Simulation summary

DFT-r2SCAN run on bulk Si + 3 C + 1 O + 1 H (q = −1, geometry 714855) finished: energy from the start = -2.58 eV